Mg2Zn2Se3Te (space group Cm, monoclinic), neutral point defect V_Te, 32 atoms per supercell; r²SCAN; mean outward shift of the defect site's first shell of neighbours: -0.233 Å; largest shift of a host atom: 0.835 Å
TmFe4Cu3O12 (space group Im-3, cubic), neutral point defect V_Fe, 40 atoms per supercell; PBEsol; mean outward shift of the defect site's first shell of neighbours: 0.106 Å; largest shift of a host atom: 0.200 Å
Fr2PoCl4Br2 (space group I4/mmm, tetragonal), neutral point defect V_Po, 36 atoms per supercell; r²SCAN; mean outward shift of the defect site's first shell of neighbours: -0.266 Å; largest shift of a host atom: 1.576 Å
MgZn2O3 (space group Pm, monoclinic), neutral point defect V_O (site 2 of 6), 24 atoms per supercell; r²SCAN; mean outward shift of the defect site's first shell of neighbours: -0.136 Å; largest shift of a host atom: 0.265 Å
Hf2TiPt9 (space group P4/mmm, tetragonal), neutral point defect Ti_Hf, 24 atoms per supercell; r²SCAN; mean outward shift of the defect site's first shell of neighbours: -0.022 Å; largest shift of a host atom: 0.034 Å
Nb3Mo5CN7 (space group Pm, monoclinic), neutral point defect Nb_Mo (site 1 of 5), 32 atoms per supercell; r²SCAN; mean outward shift of the defect site's first shell of neighbours: 0.023 Å; largest shift of a host atom: 0.032 Å
CsSnF3 (space group Pnma), neutral F vacancy (site 2 of 3), 40-atom cell; r²SCAN; mean outward shift of the defect site's first shell of neighbours: -0.364 Å; largest shift of a host atom: 0.365 Å
InGaAs2 (space group R3, rhombohedral), neutral point defect V_In (site 2 of 2), 32 atoms per supercell; r²SCAN; mean outward shift of the defect site's first shell of neighbours: -0.294 Å; largest shift of a host atom: 0.797 Å
Cu4Zn8Sn (space group C2/m, monoclinic), neutral point defect V_Zn (14-fold site), 26 atoms per supercell; r²SCAN; mean outward shift of the defect site's first shell of neighbours: -0.040 Å; largest shift of a host atom: 0.602 Å
CrGaAl2 (space group I4/mmm, tetragonal), neutral point defect Cr_Ga, 32 atoms per supercell; r²SCAN; mean outward shift of the defect site's first shell of neighbours: -0.007 Å; largest shift of a host atom: 0.057 Å
FePd9Sn2 (space group P4/mmm), neutral Pd-on-Sn antisite, 24-atom cell; r²SCAN; mean outward shift of the defect site's first shell of neighbours: -0.004 Å; largest shift of a host atom: 0.042 Å
WMo5N3 (space group P3m1, trigonal), neutral point defect Mo_W, 36 atoms per supercell; r²SCAN; mean outward shift of the defect site's first shell of neighbours: 0.014 Å; largest shift of a host atom: 0.015 Å
ilmenite-type NaMnCl3, neutral point defect V_Na, 30 atoms per supercell; r²SCAN; mean outward shift of the defect site's first shell of neighbours: 0.072 Å; largest shift of a host atom: 0.119 Å
MgLaZn2In (space group I-4m2, tetragonal), neutral point defect La_In, 25 atoms per supercell; r²SCAN; mean outward shift of the defect site's first shell of neighbours: 0.172 Å; largest shift of a host atom: 0.174 Å
Sr3Pd8Au (space group C2/m), neutral Sr vacancy (16-fold site), 36-atom cell; r²SCAN; mean outward shift of the defect site's first shell of neighbours: -0.049 Å; largest shift of a host atom: 0.332 Å
Zn2STe (space group R3m), neutral S vacancy, 28-atom cell; r²SCAN; mean outward shift of the defect site's first shell of neighbours: 0.064 Å; largest shift of a host atom: 0.771 Å
In6Ga2P3As5 (space group P1, triclinic), neutral point defect V_Ga (next to 1 As and 3 P), 32 atoms per supercell; r²SCAN; mean outward shift of the defect site's first shell of neighbours: -0.088 Å; largest shift of a host atom: 0.306 Å
GeSi5 (space group P63mc, hexagonal), neutral point defect V_Si (site 4 of 5), 48 atoms per supercell; HSE06 (remark: doubtful: the cell, or its vacuum, may be too small for this result); mean outward shift of the defect site's first shell of neighbours: 0.190 Å; largest shift of a host atom: 0.847 Å
Ag2Cr3TaS8 (space group R-3m, rhombohedral), neutral point defect Cr_Ag, 28 atoms per supercell; r²SCAN; mean outward shift of the defect site's first shell of neighbours: -0.065 Å; largest shift of a host atom: 0.101 Å
Hf6Si2P (space group P31m, trigonal), neutral point defect V_Si, 54 atoms per supercell; r²SCAN; mean outward shift of the defect site's first shell of neighbours: 0.008 Å; largest shift of a host atom: 0.133 Å
TiCoPtAl (space group R3m, rhombohedral), neutral point defect V_Ti, 32 atoms per supercell; r²SCAN; mean outward shift of the defect site's first shell of neighbours: 0.007 Å; largest shift of a host atom: 0.055 Å
Rb5AgSb2 (space group R-3m), neutral Rb vacancy (next to 8 Rb and 6 Sb), 32-atom cell; r²SCAN; mean outward shift of the defect site's first shell of neighbours: -0.083 Å; largest shift of a host atom: 0.322 Å
Ge3C2 (space group I-4m2, tetragonal), neutral point defect V_C (site 1 of 2), 50 atoms per supercell; r²SCAN; mean outward shift of the defect site's first shell of neighbours: -0.157 Å; largest shift of a host atom: 0.268 Å
Hf2TaSe3Te3 (space group P3m1, trigonal), neutral point defect Ta_Hf (next to 6 Te), 36 atoms per supercell; r²SCAN+D3(BJ); mean outward shift of the defect site's first shell of neighbours: -0.042 Å; largest shift of a host atom: 0.044 Å